First-principles data

Formula	Symmetry	Functional	Remark	Formation energy [eV/atom]
Zn<sub>2</sub>La<sub>2</sub>CuAgP<sub>4</sub>	Cm	LDA	doubtful: it includes the strain energy of another functional's geometry	-0.75